Compound, Symmetry, System, Theory, Result
PtNi3SiGe3, Pm, -, SevenNet-0 (machine-learned potential), lowest q = 0 optical phonon frequency ν_opt (minus sign if imaginary) 62.86 cm⁻¹
ScInAlN3, I4mm, -, PET-OMAD-S (machine-learned potential), lowest q = 0 optical phonon frequency ν_opt (minus sign if imaginary) -108.8 cm⁻¹
Mg2ZrSnO6, Fm-3m, -, GGA-PBE, lowest q = 0 optical phonon frequency ν_opt (minus sign if imaginary) -299.1 cm⁻¹
MgZn3O4, P3m1, -1% uniaxial deformation along [0001], GGA-PBE, lowest q = 0 optical phonon frequency ν_opt (minus sign if imaginary) 71.96 cm⁻¹
SnSiO4, Cmmm, under biaxial strain of -1.5% in the (010) plane, GGA-PBEsol, lowest q = 0 optical phonon frequency ν_opt (minus sign if imaginary) 100.8 cm⁻¹; mean electronic dielectric constant ε_∞ 3.960
CaCu2O2, I41/amd, -, GGA-PBE, lowest q = 0 optical phonon frequency ν_opt (minus sign if imaginary) -27.10 cm⁻¹; mean electronic dielectric constant ε_∞ 6.410; zero-frequency electronic refractive index (directional average) 2.532
LiBr2F, P4/mmm, -, WC, lowest q = 0 optical phonon frequency ν_opt (minus sign if imaginary) -188.2 cm⁻¹
TiYSc2O6, P4/mmm, -, MACE-MPA-0 (machine-learned potential), lowest q = 0 optical phonon frequency ν_opt (minus sign if imaginary) -324.0 cm⁻¹